Computed values

crystal & system & theory & remark & binding energy Eb of the aluminum 2p3/2 level with respect to the vacuum level of the surface without adsorbates (calibrated to one measured line) [eV] \\
\hline
amorphous Al2O3 with 7.2 OH per nm² & surface Al atom (bonded to 4 O, and to C of the adsorbate; 1.5 Å below the adsorbate-free surface's top heavy atom) beside reacted AlMe3 (split into C2H6Al (on O) and CH3 (on Al)), coverage 0.90 per nm² & r2SCAN ΔSCF on r2SCAN+rVV10 geometries & its lab check passed, but had no case like this; one small patch, and a learned potential made the glass; the surface is metastable, as it has a lower form; its calibration, in a metal, may not carry over; other products may be lower & 78.94 \\